orthorhombic As$_{3}$PS$_{3}$ (Pnma); r2SCAN+D4; E$_{f}$ -0.16 eV atom⁻¹
orthorhombic RuGa$_{2}$ (Fddd); HSE06 hybrid DFT; computed minimum direct energy gap 1.50 eV